Calculated properties

C$_{12}$H$_8$Br$_2$CoN$_4$ [P-1]
functional: r2SCAN+rVV10 shifted to the HSE06 gap
refractive index at 589 nm (at 8° from a): 1.65
refractive index at 589 nm (nearly perpendicular to the ac plane): 1.93
refractive index at 589 nm (nearly perpendicular to the ab plane): 1.97

Y$_4$CO$_2$N [I4/mmm]
functional: r²SCAN
colour CIELAB (L*): 58
colour CIELAB (a*): -4
colour CIELAB (b*): 6
colour CIELAB (C*): 7

IrRhTa [P6$_3$/mmc]
functional: r²SCAN
mean interband ε2 from 800 to 2500 nm: 29

InNi$_5$Y$_{12}$ [Immm]
functional: r²SCAN
colour CIELAB (L*): 78
colour CIELAB (a*): 0.00
colour CIELAB (b*): 2
colour CIELAB (C*): 2

AuPdCa$_4$ [P4/mmm]
functional: r²SCAN
quadrupole coupling size (Pd): 5.75 MHz
highest NQR line (Pd): 1.73 MHz

Ga$_2$InF$_9$ [P321]
functional: r²SCAN
mean Bader charge (In): 2.26 e
mean Bader charge (Ga): 2.24 e
mean Bader charge (F): -0.75 e

Cu(NO3)2 [Pmn21]
functional: r²SCAN
mean Bader charge (Cu): 1.28 e
mean Bader charge (N): 0.90 e
mean Bader charge (O): -0.51 e

Bi$_6$PbMg$_8$ [R-3]
functional: r2SCAN+rVV10
mean Bader basin volume (Mg): 8.4 Å³
mean Bader basin volume (Pb): 28.8 Å³
mean Bader basin volume (Bi): 55.4 Å³

In$_3$Te$_3$I [Pnma]
functional: r2SCAN+rVV10 shifted to the HSE06 gap
calculated onset above band gap: 0.15 eV
onset of direct absorption at 10 per μm: 2.67 eV
direct absorption at 589 nm: 0.70 per μm
efficiency of an ideal solar cell 0.5 μm thick by direct absorption: 19.0 %

C14H8CdN4O4 [P21/c]
functional: r2SCAN+rVV10
mean Bader charge (Cd): 1.40 e
mean Bader charge (C): 0.56 e
mean Bader charge (O): -1.27 e
mean Bader charge (N): -1.33 e
mean Bader charge (H): 0.14 e

AlCuAg$_2$S$_4$ [I-4]
functional: r²SCAN
resistivity times mean free path along worst axis: 25.0 ×10⁻¹⁶ Ω m²
spin polarisation of current: -4 %

HfPd$_2$Sb [P4/mmm]
functional: r²SCAN
volume: 18.6 Å³ per atom